Calculated properties

Task: estimate the hybrid DFT (HSE06) result for Ge on Si's site near the interface of SiO2 on Si0.75Ge0.25(001) strained to Si (1.6 Å into the amorphous SiO2 from interface 2, at a site bonded to 4 O) (remark: one site in one model).
Answer: net spin moment (charge state 0) 0.00 μB, length of the Ge atom's shortest bond, to O (charge state 0) 1.717 Å and intrinsic atomic orbital (IAO) charge of the Ge atom (charge state 0) 1.71 e

Q: What does hybrid DFT (HSE06) give for oxygen vacancy (V_O) close to the interface between amorphous La2O3 and amorphous SiO2 (4.0 Å into the amorphous La2O3 from interface 2, at a site bonded to 4 La) (remark: one site in one model)?
A: The net spin moment (charge state +1) is 1 μB, the shortest distance across the vacancy, La-La (charge state +1) is 3.87 Å and the largest Hirshfeld spin of one atom, on La (charge state +1) is 0.28 μB.

Task: estimate the hybrid DFT (HSE06) result for Ga on As's site near the interface of pseudomorphic In0.5Ga0.5As on InP(001) (3.8 Å into the In0.5Ga0.5As from interface 1, at a site bonded to 2 Ga + 2 In) (remark: one site in one model).
Answer: net spin moment (charge state -1) 1 μB, length of the Ga atom's shortest bond, to Ga (charge state -1) 2.409 Å, intrinsic atomic orbital (IAO) charge of the Ga atom (charge state -1) -0.33 e and largest Hirshfeld spin of one atom, on Ga (charge state -1) 0.23 μB

Task: estimate the r2SCAN+rVV10 result for one S atom on free-standing monolayer h-BN with a four-atom hole (one N and its three neighbours) (at the transition state for passing through) (remark: bonds of the sheet break open; the top is no saddle, but the path's highest minimum).
Answer: net spin moment 0.00 μB, size of the largest atomic moment that opposes the main one (in its PAW sphere) 0.51 μB and size of the largest atomic moment (in its PAW sphere) 0.54 μB

Task: estimate the hybrid DFT (HSE06) result for interstitial O near the interface of Hf0.5Zr0.5O2/SiO2 on Si(001) (0.9 Å into the amorphous SiO2 from interface 1, the upper (001) face of Si against SiO2, bonded to 2 Si at charge +1, bonded to 2 Si at charge -2) (remark: one site in one model; its rebonding leaves an atom further out short of a bond; the defect moves or rebonds away from this site).
Answer: net spin moment (charge state 0) 0.00 μB, length of the O atom's shortest bond, to Si (charge state 0) 1.626 Å, intrinsic atomic orbital (IAO) charge of the O atom (charge state 0) -0.92 e and largest Hirshfeld spin of one atom, on Si (charge state 0) -0.17 μB

Task: estimate the hybrid DFT (HSE06) result for vacant N site near the boundary between Al2SiO5 and GaN(0001) (1.5 Å into the GaN from interface 1, the Ga face, (0001), of GaN against Al2SiO5, at a site bonded to 4 Ga) (remark: one site in one model).
Answer: net spin moment (charge state -3) 0.00 μB and shortest distance across the vacancy, Ga-Ga (charge state -3) 2.47 Å

Q: What does hybrid DFT (HSE06) give for the V_O + 2H defect close to the GeO2/Ge(001) interface (0.4 Å into the amorphous GeO2 from interface 1) (remark: one site in one model)?
A: The net spin moment (charge state 0) is 0.00 μB.

Task: estimate the hybrid DFT (HSE06) result for Si on Hf's site near the interface of monoclinic HfO2(001) on amorphous SiO2 (5.8 Å into the monoclinic HfO2 from interface 1, at a site bonded to 7 O) (remark: one site in one model).
Answer: net spin moment (charge state -2) 0.00 μB, length of the Si atom's shortest bond, to O (charge state -2) 1.765 Å and intrinsic atomic orbital (IAO) charge of the Si atom (charge state -2) 0.78 e

Task: estimate the hybrid DFT (HSE06) result for an O vacancy with added Cl near the interface of orthorhombic Hf0.5Zr0.5O2(100) on amorphous Al2O3 (0.7 Å into the amorphous Al2O3 from interface 1) (remark: one site in one model).
Answer: net spin moment (charge state +1) 0.00 μB, length of the Cl atom's shortest bond, to Al (charge state +1) 2.213 Å and intrinsic atomic orbital (IAO) charge of the Cl atom (charge state +1) -0.10 e

Q: What does hybrid DFT (HSE06) give for V_As near the HfO2/GaAs(001) interface (Ga-terminated GaAs) (1.8 Å into the GaAs from interface 1, the upper cation-terminated (001) face of GaAs against HfO2, at a site bonded to 4 Ga) (remark: one site in one model)?
A: The net spin moment (charge state -1) is 0.00 μB and the shortest distance across the vacancy, Ga-Ga (charge state -1) is 2.57 Å.

Task: estimate the hybrid DFT (HSE06) result for a Si dangling bond (backed by three Si, a centre of the Pb family) with added OH near the interface of Si2N2O on Si(001) (0.9 Å into the Si from interface 1) (remark: one site in one model; its depth differs with its charge).
Answer: net spin moment (charge state 0) 0.00 μB

Task: estimate the hybrid DFT (HSE06) result for O interstitial near the amorphous HfO2/amorphous Al2O3 interface (1.9 Å into the amorphous Al2O3 from interface 1, bonded to 1 Al + 2 Hf at charge +2, bonded to 2 Al + 1 Hf at charge -2) (remark: one site in one model; the defect moves or rebonds away from this site; its depth differs with its charge).
Answer: net spin moment (charge state -2) 0.00 μB, length of the O atom's shortest bond, to Al (charge state -2) 1.744 Å and intrinsic atomic orbital (IAO) charge of the O atom (charge state -2) -0.84 e

Q: What does HSE06+D3(BJ) give for an O monovacancy near the interface of SnO(001) capped with amorphous Al2O3 (6.1 Å into the amorphous Al2O3 from interface 2, at a site bonded to 3 Al) (remark: one site in one model)?
A: The net spin moment (charge state +1) is 1 μB, the shortest distance across the vacancy, Al-Al (charge state +1) is 3.35 Å and the largest Hirshfeld spin of one atom, on Al (charge state +1) is 0.39 μB.

Task: estimate the hybrid DFT (HSE06) result for interstitial H near SiO2 on the (0001)/(000-1) faces of 4H-SiC, model 3 (2.3 Å into the 4H-SiC from interface 2, the C face, (000-1), of 4H-SiC against SiO2, bonded to 1 C at charge +1, bonded to 3 Si at charge -1) (remark: one site in one model).
Answer: net spin moment (charge state +1) 0.00 μB, length of the H atom's shortest bond, to C (charge state +1) 1.085 Å and intrinsic atomic orbital (IAO) charge of the H atom (charge state +1) 0.13 e

Q: What does hybrid DFT (HSE06) give for interstitial H near the interface of amorphous Al2O3 on ZnO(11-20) (0.8 Å into the ZnO from interface 1, bonded to 1 O at charge +1, bonded to 2 Zn at charge -1) (remark: one site in one model)?
A: The net spin moment (charge state 0) is 1 μB, the length of the H atom's shortest bond, to Zn (charge state 0) is 1.866 Å, the intrinsic atomic orbital (IAO) charge of the H atom (charge state 0) is -0.11 e and the largest Hirshfeld spin of one atom, on H (charge state 0) is 0.26 μB.

Task: estimate the HSE06+D3(BJ) result for a complex of added H and an O dangling bond (two Al nearest neighbors) in the vicinity of the a-Al2O3/single-layer WSe2 interface (1.3 Å into the amorphous Al2O3 from interface 1) (remark: one site in one model).
Answer: net spin moment (charge state 0) 0.00 μB